Computed values

Crystal & Case & Theory & Remark & Result \\
\hline
the aqueous cleavage of the In-N bond of InCl2(H2O)-NHIn(OH)2(H2O) (a cluster model of InN) by H2O2 (keeping its O-O bond) & 3 further explicit waters, etchant at 1 mol/L, a path on which the metal first binds the new group & ωB97M-V/SMD//B3LYP-D4 & this method missed its lab check; includes the metal's uptake of water; the metal may hold too few waters; forms with a further bridge, which can be much lower, were left out & relative Gibbs energy of the pre-reactive complex (25 °C, separated reactants as zero) -26.6 kJ mol⁻¹; G_rel of the In–O bond-forming, H-transfer transition state TS1 (25 °C, zero at separated reactants) -8.8 kJ mol⁻¹; free energy at 25 °C of the intermediate with the bond unbroken and a new non-aqua ligand on the metal centre, relative to the isolated reactants -28.3 kJ mol⁻¹; relative Gibbs energy of TS2 at 25 °C (In-N cleavage and 2 H transfers, separated reactants set to zero) 33.0 kJ mol⁻¹; G(product complex) − G(separated reactants) at 25 °C -46.7 kJ mol⁻¹ \\
Si-N cleavage by F⁻(aq) + NH4⁺(aq) in Si(NH2)(OH)2-N(SiH3)2 (SiN cluster model) & 3 further explicit waters, etchant at 1 mol/L, its parts already together, associative path & r2SCAN-D4/SMD//B3LYP-D4 & this method missed its lab check & relative Gibbs energy of the pre-reactive complex (25 °C, separated reactants as zero) 9.2 kJ mol⁻¹; G_rel of the Si–F bond-forming, H-transfer transition state TS1 (25 °C, zero at separated reactants) 40.4 kJ mol⁻¹; relative Gibbs energy of intermediate 1 (adduct, 25 °C, separated reactants = 0) -3.9 kJ mol⁻¹; Gibbs free energy ΔG at 25 °C of the second transition state, in which the Si–O bond forms and hydrogen is transferred, referenced to infinitely separated reactants 39.9 kJ mol⁻¹; ΔG(IM2) relative to isolated reactants (adduct, T = 25 °C) 10.1 kJ mol⁻¹; ΔG(separated reactants → H-transfer TS3) at 25 °C 23.1 kJ mol⁻¹ \\
H3PO4-promoted aqueous hydrolysis of the Si-Si bond of SiHF2-SiH3 (Si cluster model) & 3 further explicit waters, etchant at 1 mol/L, associative path & PBE0-D3(BJ)/SMD//B3LYP-D4 & this method missed its lab check & relative Gibbs energy of the pre-reactive complex (25 °C, separated reactants as zero) 16.2 kJ mol⁻¹; G_rel of the Si–O bond-forming, H-transfer transition state TS1 (25 °C, zero at separated reactants) 42.0 kJ mol⁻¹; relative Gibbs energy of the intermediate adduct (25 °C, separated reactants taken as zero) 29.4 kJ mol⁻¹; G_rel(TS2) for Si-Si scission and H transfer (T = 25 °C, isolated reactants = 0) 96.3 kJ mol⁻¹; G(product complex) − G(separated reactants) at 25 °C -86.1 kJ mol⁻¹ \\
acidic In–As hydrolysis (cluster: In(OH)2(H2O)-AsH2, model for: InAs, etchant: aq. H3O⁺) & 2 further explicit waters, etchant at 1 mol/L, hydrolysis & r2SCAN-D4/SMD//B3LYP-D4 & this method missed its lab check; includes the metal's uptake of water; the metal may hold too few waters & relative Gibbs energy of the pre-reactive complex (25 °C, separated reactants as zero) -52.9 kJ mol⁻¹; ΔG_TS1 relative to infinitely separated reactants (transfer of 3 H), 25 °C 38.0 kJ mol⁻¹; free-energy change at 25 °C from the separated reactants to the intermediate with the bond unbroken and no new group besides water on the metal -3.4 kJ mol⁻¹; ΔG‡(TS2) with respect to the separated reactants for In–As bond scission at 25 °C 15.0 kJ mol⁻¹; G(product complex) − G(separated reactants) at 25 °C -1.6 kJ mol⁻¹ \\
the aqueous cleavage of the Si-O bond of Si(CH3)F2-OSiH3 (a cluster model of a low-k organosilicate) by F⁻ & 3 further explicit waters, etchant at 1 mol/L, associative path & ωB97M-V/SMD//B3LYP-D4 & this method missed its lab check & relative Gibbs energy of the pre-reactive complex (25 °C, separated reactants as zero) 26.6 kJ mol⁻¹; ΔG‡(TS1) vs. separated reactants (Si–F formation, 25 °C) 28.2 kJ mol⁻¹; relative Gibbs energy of the intermediate adduct (25 °C, separated reactants taken as zero) 11.7 kJ mol⁻¹; G(product complex) − G(separated reactants) at 25 °C 25.0 kJ mol⁻¹ \\
the aqueous cleavage of the Si-C bond of Si(OSiH3)(OH)2-CH3 (a cluster model of a low-k organosilicate) by NH2O⁻ & 3 further explicit waters, etchant at 1 mol/L, associative path & LC-ωPBE-D3(BJ)/SMD//B3LYP-D4 & this method missed its lab check & relative Gibbs energy of the pre-reactive complex (25 °C, separated reactants as zero) -20.0 kJ mol⁻¹; ΔG‡(TS1) vs. separated reactants (Si–O formation, 25 °C) 28.9 kJ mol⁻¹; relative Gibbs energy of the intermediate adduct (25 °C, separated reactants taken as zero) 16.4 kJ mol⁻¹; G_rel(TS2) at 25 °C (Si–C bond rupture and H transfer, separated reactants = 0) 137.3 kJ mol⁻¹; G(product complex) − G(separated reactants) at 25 °C -92.1 kJ mol⁻¹ \\
the aqueous cleavage of the Si-O bond of Si(OH)3-OSi(CH3)3 (a cluster model of a silylated oxide or low-k film) by OH⁻ & 3 further explicit waters, etchant at 1 mol/L, associative path & LC-ωPBE-D3(BJ)/SMD//B3LYP-D4 & this method missed its lab check & relative Gibbs energy of the pre-reactive complex (25 °C, separated reactants as zero) -3.9 kJ mol⁻¹; ΔG‡(TS1) vs. separated reactants (Si–O formation, 25 °C) 51.3 kJ mol⁻¹; relative Gibbs energy of the intermediate adduct (25 °C, separated reactants taken as zero) 31.1 kJ mol⁻¹; ΔG‡(TS2) with respect to the separated reactants for Si–O bond scission at 25 °C 48.4 kJ mol⁻¹; G(product complex) − G(separated reactants) at 25 °C 12.6 kJ mol⁻¹ \\
the aqueous cleavage of the Si-N bond of Si(NH2)2(OH)-NHSiH3 (a cluster model of silicon nitride) by F⁻ & 2 further explicit waters, etchant at 1 mol/L, associative path & r2SCAN-D4/SMD//B3LYP-D4 & this method missed its lab check & relative Gibbs energy of the pre-reactive complex (25 °C, separated reactants as zero) 3.9 kJ mol⁻¹; ΔG‡(TS1) vs. separated reactants (Si–F formation, 25 °C) 45.2 kJ mol⁻¹; relative Gibbs energy of intermediate 1 (adduct, 25 °C, separated reactants = 0) 16.0 kJ mol⁻¹; relative Gibbs energy of TS2 (hydrogen transfer, 25 °C, separated reactants as zero) 47.8 kJ mol⁻¹; ΔG(IM2) relative to isolated reactants (adduct, T = 25 °C) 51.5 kJ mol⁻¹; G(product complex) − G(separated reactants) at 25 °C -6.3 kJ mol⁻¹ \\
Ge–Ge bond scission in GeH(GeH3)2-GeH3 (Ge cluster model) by aqueous HF2⁻ in the presence of NH4⁺ & 3 further explicit waters, etchant at 1 mol/L, its parts already together, direct path with no adduct & LC-ωPBE-D3(BJ)/SMD//B3LYP-D4 & this method missed its lab check & relative Gibbs energy of the pre-reactive complex (25 °C, separated reactants as zero) 18.5 kJ mol⁻¹; intermediate free energy referenced to the free reactants (bond broken, entering group bonded to the centre, 25 °C) 171.0 kJ mol⁻¹; G(product complex) − G(separated reactants) at 25 °C 47.8 kJ mol⁻¹ \\
acidic Sn–O hydrolysis (cluster: SnF3-OSn(OH)3, model for: SnO2, etchant: aq. H3O⁺) & 3 further explicit waters, etchant at 1 mol/L, hydrolysis & ωB97M-V/C-PCM//B3LYP-D4 & this method missed its lab check; includes the metal's uptake of water; the metal may hold too few waters; forms with a further bridge, which can be much lower, were left out & relative Gibbs energy of the pre-reactive complex (25 °C, separated reactants as zero) -159.9 kJ mol⁻¹; free-energy level of the transition state relative to the separated reactants, Sn-O bond scission with H transfer, 25 °C -86.9 kJ mol⁻¹; G(product complex) − G(separated reactants) at 25 °C -115.7 kJ mol⁻¹ \\
attack of H3PO4(aq) that breaks the Si–N bond of Si(NH2)2(OH)-NHSiH3 (a cluster representing silicon nitride) & no further explicit waters, etchant at 1 mol/L, associative path & ωB97M-V/C-PCM//B3LYP-D4 & this method missed its lab check & relative Gibbs energy of the pre-reactive complex (25 °C, separated reactants as zero) -16.5 kJ mol⁻¹; G_rel of the Si–O bond-forming, H-transfer transition state TS1 (25 °C, zero at separated reactants) 5.4 kJ mol⁻¹; relative Gibbs energy of intermediate 1 (adduct, 25 °C, separated reactants = 0) -55.3 kJ mol⁻¹; ΔG(IM2) relative to isolated reactants (adduct, T = 25 °C) -42.2 kJ mol⁻¹; ΔG(separated reactants → H-transfer TS3) at 25 °C -24.1 kJ mol⁻¹; free energy of adduct intermediate IM3 with respect to the isolated reactants at 25 °C -41.0 kJ mol⁻¹ \\
edge-site SiHF-Si bond of a Si10 cluster model of H-terminated Si(100), oxidized in water by H2O2 + F⁻ & 3 further explicit waters, etchant at 1 mol/L, its parts already together, multistep oxidation & ωB97M-V/C-PCM//B3LYP-D4 & this method missed its lab check & relative Gibbs energy of the pre-reactive complex (25 °C, separated reactants as zero) 16.5 kJ mol⁻¹; relative Gibbs energy of intermediate 1 (adduct, 25 °C, separated reactants = 0) 16.2 kJ mol⁻¹; G(TS2, 2 H transfers) − G(separated reactants) at 25 °C 29.2 kJ mol⁻¹; ΔG(IM2) relative to isolated reactants (adduct, T = 25 °C) 14.8 kJ mol⁻¹; Gibbs energy of the third transition state relative to the separated reactants (2 Si-O bonds form, Si-Si breaks and O-O breaks, 25 °C) 58.6 kJ/mol; G(product complex) − G(separated reactants) at 25 °C -507.6 kJ mol⁻¹ \\
the aqueous oxidation of the Ge-H bond of Ge(SiH3)3-H (a cluster model of SiGe) by H2SO5 & 3 further explicit waters, etchant at 1 mol/L, its parts already together, one-step oxidation & PBE0-D3(BJ)/SMD//B3LYP-D4 & this method missed its lab check & relative Gibbs energy of the pre-reactive complex (25 °C, separated reactants as zero) 37.8 kJ mol⁻¹; G(TS) − G(separated reactants) at 25 °C for the step that forms Ge–O and H–O, breaks Ge–H and O–O and transfers 2 H 92.4 kJ mol⁻¹; G(product complex) − G(separated reactants) at 25 °C -359.0 kJ mol⁻¹ \\
aqueous oxidation of the Ge-Ge bond of GeH3-GeH3 (a cluster model of germanium) by H2O2 with HCl & 3 further explicit waters, etchant at 1 mol/L, its parts already together, one-step oxidation & ωB97M-V/C-PCM//B3LYP-D4 & this method missed its lab check & relative Gibbs energy of the pre-reactive complex (25 °C, separated reactants as zero) 52.4 kJ mol⁻¹; G(product complex) − G(separated reactants) at 25 °C -331.0 kJ mol⁻¹ \\
the aqueous cleavage of the Si-N bond of SiF3-NHCH3 (a cluster model of SiCN) by HF with H3O⁺ & 3 further explicit waters, etchant at 1 mol/L, its parts already together, associative path & PBE0-D3(BJ)/SMD//B3LYP-D4 & this method missed its lab check & relative Gibbs energy of the pre-reactive complex (25 °C, separated reactants as zero) 35.2 kJ mol⁻¹; relative Gibbs energy of intermediate 1 (adduct, 25 °C, separated reactants = 0) -25.2 kJ mol⁻¹; ΔG(IM2) relative to isolated reactants (adduct, T = 25 °C) -63.5 kJ mol⁻¹; Gibbs energy ΔG at 25 °C of transition state 3 (silicon–nitrogen bond cleavage accompanied by hydrogen transfer) referenced to infinitely separated reactants 11.5 kJ mol⁻¹; G(product complex) − G(separated reactants) at 25 °C -105.7 kJ mol⁻¹ \\
Ge–O bond cleavage in Ge(OH)3-OSiH3 (a cluster model of SiGe oxide) by aqueous OH⁻ & 6 further explicit waters, etchant at 1 mol/L, associative path & ωB97M-V/SMD//B3LYP-D4 & this method missed its lab check & relative Gibbs energy of the pre-reactive complex (25 °C, separated reactants as zero) -16.8 kJ mol⁻¹; ΔG‡(TS1) vs. separated reactants (Ge–O formation, 25 °C) 11.2 kJ mol⁻¹; relative Gibbs energy of intermediate 1 (adduct, 25 °C, separated reactants = 0) 8.3 kJ mol⁻¹; ΔG(IM2) relative to isolated reactants (adduct, T = 25 °C) -30.3 kJ mol⁻¹; ΔG(TS3, Ge–O cleavage) vs. separated reactants at 25 °C 2.5 kJ mol⁻¹; G(product complex) − G(separated reactants) at 25 °C -19.1 kJ mol⁻¹ \\
the aqueous cleavage of the Ti-O bond of Ti(OH)F2-OTi(OH)3 (a cluster model of TiO2) by H3PO4 & 3 further explicit waters, etchant at 1 mol/L, a path on which the metal first binds the new group & PBE0-D3(BJ)/SMD//B3LYP-D4 & this method missed its lab check; includes the metal's uptake of water; the metal may hold too few waters; forms with a further bridge, which can be much lower, were left out & relative Gibbs energy of the pre-reactive complex (25 °C, separated reactants as zero) -17.0 kJ mol⁻¹; ΔG‡(TS1) vs. separated reactants (Ti–O formation, 25 °C) -0.5 kJ mol⁻¹; free energy of intermediate 1 (bond not yet cleaved, new ligand other than water bound to the metal) at 25 °C with respect to the separated reactants -45.4 kJ mol⁻¹; Gibbs free energy of TS2 (Ti–O bond formation) relative to the separated reactants at 25 °C -24.6 kJ mol⁻¹; free energy of intermediate 2, with the bond unbroken and a new non-aqua ligand on the metal centre, relative to the isolated reactants at 25 °C -41.8 kJ mol⁻¹; ΔG‡ of TS3 (step with 2 H transfers) with respect to the separated reactants at 25 °C 6.1 kJ mol⁻¹ \\
HF2⁻-induced Si–H bond rupture in Si(SiH3)3-H (a molecular model of silicon) in aqueous media & 6 further explicit waters, etchant at 1 mol/L, associative path & PBE0-D3(BJ)/SMD//B3LYP-D4 & this method missed its lab check & relative Gibbs energy of the pre-reactive complex (25 °C, separated reactants as zero) 29.1 kJ mol⁻¹; ΔG‡(TS1) vs. separated reactants (Si–F formation, 25 °C) 84.1 kJ mol⁻¹; relative Gibbs energy of the intermediate adduct (25 °C, separated reactants taken as zero) 66.6 kJ mol⁻¹; ΔG(TS2) vs. separated reactants (Si-H breaks, 2 H transfers, 25 °C) 101.1 kJ mol⁻¹; G(product complex) − G(separated reactants) at 25 °C -6.5 kJ mol⁻¹ \\
breaking by OH⁻ in the presence of N(CH3)4⁺, in water, of the Si-Si bond of an edge SiF2-Si on a ten-atom silicon cage capped with H (a (100)-face cluster model of silicon) & 3 further explicit waters, etchant at 1 mol/L, its parts already together, associative path & PBE0-D3(BJ)/SMD//B3LYP-D4 & this method missed its lab check & relative Gibbs energy of the pre-reactive complex (25 °C, separated reactants as zero) 27.6 kJ mol⁻¹; relative Gibbs energy of intermediate 1 (adduct, 25 °C, separated reactants = 0) -50.3 kJ mol⁻¹; ΔG(TS2, Si–Si cleavage) vs. separated reactants at 25 °C -32.3 kJ mol⁻¹; relative Gibbs energy ΔG of INT2 (bond cleaved, incoming group bound to the central atom, 25 °C, separated reactants as zero) -41.4 kJ mol⁻¹; ΔG(separated reactants → H-transfer TS3) at 25 °C -43.0 kJ mol⁻¹; G(product complex) − G(separated reactants) at 25 °C -132.0 kJ mol⁻¹ \\
attack of HF(aq) that breaks the Si–N bond of Si(OH)3-NH2 (a cluster representing silicon nitride) & 4 further explicit waters, etchant at 1 mol/L, associative path & DLPNO-CCSD(T)/CBS//B3LYP-D4 plus ωB97M-V/SMD solvation & this method missed its lab check & relative Gibbs energy of the pre-reactive complex (25 °C, separated reactants as zero) 6.1 kJ mol⁻¹; ΔG‡(TS1) vs. separated reactants (Si–F formation, 25 °C) 15.8 kJ mol⁻¹; relative Gibbs energy of the intermediate adduct (25 °C, separated reactants taken as zero) -43.3 kJ mol⁻¹; ΔG‡(TS2) with respect to the separated reactants for Si–N bond scission at 25 °C -28.0 kJ mol⁻¹; G(product complex) − G(separated reactants) at 25 °C -43.2 kJ mol⁻¹ \\
the aqueous cleavage of the Si-O bond of Si(OSiH3)3-OSiH3 (a cluster model of SiO2) by HO2⁻ (keeping its O-O bond) & 3 further explicit waters, etchant at 1 mol/L, associative path & PBE0-D3(BJ)/SMD//B3LYP-D4 & this method missed its lab check & relative Gibbs energy of the pre-reactive complex (25 °C, separated reactants as zero) 29.7 kJ mol⁻¹; ΔG‡(TS1) vs. separated reactants (Si–O formation, 25 °C) 48.8 kJ mol⁻¹; relative Gibbs energy of the intermediate adduct (25 °C, separated reactants taken as zero) 15.2 kJ mol⁻¹; ΔG‡ of the second TS (Si–O scission with H transfer, 25 °C) measured from the separated reactants 60.0 kJ mol⁻¹; G(product complex) − G(separated reactants) at 25 °C 23.4 kJ mol⁻¹ \\
breaking of the silicon–nitrogen bond of Si(CH3)3-NHSiH3, a cluster mimicking SiCN, by the F⁻ anion with the NH4⁺ cation in water & 3 further explicit waters, etchant at 1 mol/L, its parts already together, associative path & r2SCAN-D4/SMD//B3LYP-D4 & this method missed its lab check & relative Gibbs energy of the pre-reactive complex (25 °C, separated reactants as zero) 23.0 kJ mol⁻¹; ΔG‡(TS1) vs. separated reactants (Si–F formation, 25 °C) 74.5 kJ mol⁻¹; relative Gibbs energy of the intermediate adduct (25 °C, separated reactants taken as zero) 50.2 kJ mol⁻¹; G(product complex) − G(separated reactants) at 25 °C 3.1 kJ mol⁻¹ \\
H3PO4-aided aqueous hydrolysis of Si-O in Si(CF3)(OH)2-OSiH3, a cluster model of a low-κ film or a silane monolayer & 3 further explicit waters, etchant at 1 mol/L, associative path & LC-ωPBE-D3(BJ)/SMD//B3LYP-D4 & this method missed its lab check & relative Gibbs energy of the pre-reactive complex (25 °C, separated reactants as zero) 11.6 kJ mol⁻¹; ΔG‡(TS1) vs. separated reactants (Si–O formation, 25 °C) 43.5 kJ mol⁻¹; relative Gibbs energy of intermediate 1 (adduct, 25 °C, separated reactants = 0) 42.1 kJ mol⁻¹; G(TS2, 2 H transfers) − G(separated reactants) at 25 °C 48.1 kJ mol⁻¹; ΔG(IM2) relative to isolated reactants (adduct, T = 25 °C) 43.0 kJ mol⁻¹; ΔG(separated reactants → H-transfer TS3) at 25 °C 52.8 kJ mol⁻¹ \\
the aqueous cleavage of the Si-H bond of SiH2(CH3)-H (a cluster model of hydrogen-rich SiC or SiCO) by water & 3 further explicit waters, in pure water, direct path with no adduct & DLPNO-CCSD(T)/CBS//B3LYP-D4 plus ωB97M-V/SMD solvation & this method missed its lab check & relative Gibbs energy of the pre-reactive complex (25 °C, separated reactants as zero) 19.5 kJ mol⁻¹; Gibbs energy of the activated complex minus that of the isolated reactants at 25 °C (Si–O formation and Si–H rupture with 4-fold hydrogen transfer) 153.2 kJ mol⁻¹; G(product complex) − G(separated reactants) at 25 °C -49.1 kJ mol⁻¹ \\
aqueous hydrolysis of the silicon–nitrogen bond by H2O in silicon nitride modeled as the Si(NH2)2(OH)-NHSiH3 cluster & no further explicit waters, etchant at 1 mol/L, associative path & ωB97M-V/C-PCM//B3LYP-D4 & this method missed its lab check & relative Gibbs energy of the pre-reactive complex (25 °C, separated reactants as zero) 10.6 kJ mol⁻¹; G_rel of the Si–O bond-forming, H-transfer transition state TS1 (25 °C, zero at separated reactants) 107.3 kJ mol⁻¹; relative Gibbs energy of the intermediate adduct (25 °C, separated reactants taken as zero) -6.3 kJ mol⁻¹; ΔG‡ of the second TS (Si–N scission with H transfer, 25 °C) measured from the separated reactants 100.1 kJ mol⁻¹; G(product complex) − G(separated reactants) at 25 °C -21.1 kJ mol⁻¹ \\
aqueous oxidation of the Ge-Ge bond of GeH-Ge at a corner of a ten-atom cage cut from germanium and capped with H, as on a (111) face (a cluster model of germanium) by HO2⁻ & 3 further explicit waters, etchant at 1 mol/L, multistep oxidation & PBE0-D3(BJ)/SMD//B3LYP-D4 & this method missed its lab check & relative Gibbs energy of the pre-reactive complex (25 °C, separated reactants as zero) 17.5 kJ mol⁻¹; free energy of the intermediate before bond cleavage with respect to the isolated reactants at 25 °C 101.1 kJ mol⁻¹; Gibbs free energy of TS2 (Ge–O formation, Ge–Ge and O–O cleavage, H transfer) relative to the separated reactants at 25 °C 108.7 kJ mol⁻¹; G(product complex) − G(separated reactants) at 25 °C -278.9 kJ mol⁻¹ \\
the aqueous cleavage of the Si-N bond of SiF3-NHBH2 (a cluster model of SiBN) by H3PO4 & 3 further explicit waters, etchant at 1 mol/L, associative path & r2SCAN-D4/SMD//B3LYP-D4 & this method missed its lab check & relative Gibbs energy of the pre-reactive complex (25 °C, separated reactants as zero) 21.8 kJ mol⁻¹; ΔG‡(TS1) vs. separated reactants (Si–O formation, 25 °C) 26.6 kJ mol⁻¹; relative Gibbs energy of intermediate 1 (adduct, 25 °C, separated reactants = 0) 6.0 kJ mol⁻¹; relative Gibbs energy of TS2 (hydrogen transfer, 25 °C, separated reactants as zero) 50.1 kJ mol⁻¹; ΔG(IM2) relative to isolated reactants (adduct, T = 25 °C) 27.5 kJ mol⁻¹; G(product complex) − G(separated reactants) at 25 °C -29.4 kJ mol⁻¹ \\
the aqueous cleavage of the Mo-O bond of MoO2(OH)-OMoO2OH (a cluster model of MoO3) by OH⁻ & 1 further explicit water, etchant at 1 mol/L, hydrolysis & LC-ωPBE-D3(BJ)/SMD//B3LYP-D4 & this method missed its lab check; includes the metal's uptake of water; the metal may hold too few waters; with so few waters the separated reactants lie too high, so the etchant seems too reactive; forms with a further bridge, which can be much lower, were left out & relative Gibbs energy of the pre-reactive complex (25 °C, separated reactants as zero) -102.0 kJ mol⁻¹; activation free energy ΔG‡ for breaking the Mo-O bond at 25 °C (referenced to infinitely separated reactants) -87.7 kJ mol⁻¹; G(product complex) − G(separated reactants) at 25 °C -98.4 kJ mol⁻¹ \\
aqueous reaction of HF with the Si model cluster Si(OH)3-Si(OH)3 that cleaves its Si–Si bond & 3 further explicit waters, etchant at 1 mol/L, associative path & PBE0-D3(BJ)/SMD//B3LYP-D4 & this method missed its lab check & relative Gibbs energy of the pre-reactive complex (25 °C, separated reactants as zero) 13.6 kJ mol⁻¹; ΔG‡(TS1) vs. separated reactants (Si–F formation, 25 °C) 51.6 kJ mol⁻¹; relative Gibbs energy of intermediate 1 (adduct, 25 °C, separated reactants = 0) 38.2 kJ mol⁻¹; ΔG(TS2, Si–Si cleavage) vs. separated reactants at 25 °C 83.3 kJ mol⁻¹; relative Gibbs energy ΔG of INT2 (bond cleaved, incoming group bound to the central atom, 25 °C, separated reactants as zero) 56.9 kJ mol⁻¹; ΔG‡ of TS3 (step with 2 H transfers) with respect to the separated reactants at 25 °C 55.8 kJ mol⁻¹ \\
NH3-promoted aqueous hydrolysis of the Si-Si bond of SiH(SiH3)F-SiH3 (Si cluster model) & 3 further explicit waters, etchant at 1 mol/L, associative path & LC-ωPBE-D3(BJ)/SMD//B3LYP-D4 & this method missed its lab check & relative Gibbs energy of the pre-reactive complex (25 °C, separated reactants as zero) 21.4 kJ mol⁻¹; G_rel of the Si–O bond-forming, H-transfer transition state TS1 (25 °C, zero at separated reactants) 19.8 kJ mol⁻¹; relative Gibbs energy of the intermediate adduct (25 °C, separated reactants taken as zero) 14.3 kJ mol⁻¹; G_rel(TS2) for Si-Si scission and H transfer (T = 25 °C, isolated reactants = 0) 61.9 kJ mol⁻¹; G(product complex) − G(separated reactants) at 25 °C -81.9 kJ mol⁻¹ \\
Si-Si oxidation in the SiHF2-SiH3 silicon cluster model by H2SO5(aq) & 3 further explicit waters, etchant at 1 mol/L, its parts already together, multistep oxidation & r2SCAN-D4/SMD//B3LYP-D4 & this method missed its lab check & relative Gibbs energy of the pre-reactive complex (25 °C, separated reactants as zero) 26.5 kJ mol⁻¹; relative Gibbs energy of the intermediate adduct (25 °C, separated reactants taken as zero) 39.0 kJ mol⁻¹; Gibbs free energy of TS2 (Si–O formation, Si–Si and O–O cleavage, H transfer) relative to the separated reactants at 25 °C 35.9 kJ mol⁻¹; G(product complex) − G(separated reactants) at 25 °C -514.8 kJ mol⁻¹ \\
aqueous-phase rupture of the Si–Ge linkage in SiH(GeH3)2-GeH3, a cluster mimicking SiGe, by HF2⁻ in the presence of NH4⁺ & 3 further explicit waters, etchant at 1 mol/L, its parts already together, associative path & r2SCAN-D4/SMD//B3LYP-D4 & this method missed its lab check & relative Gibbs energy of the pre-reactive complex (25 °C, separated reactants as zero) 25.1 kJ mol⁻¹; ΔG‡(TS1) relative to separated reactants (Si–F formation + 2 H transfers, 25 °C) 72.4 kJ mol⁻¹; relative Gibbs energy of intermediate 1 (adduct, 25 °C, separated reactants = 0) 64.6 kJ mol⁻¹; relative Gibbs energy ΔG of INT2 (bond cleaved, incoming group bound to the central atom, 25 °C, separated reactants as zero) 98.2 kJ mol⁻¹; ΔG(separated reactants → H-transfer TS3) at 25 °C 91.5 kJ mol⁻¹; G(product complex) − G(separated reactants) at 25 °C -19.3 kJ mol⁻¹ \\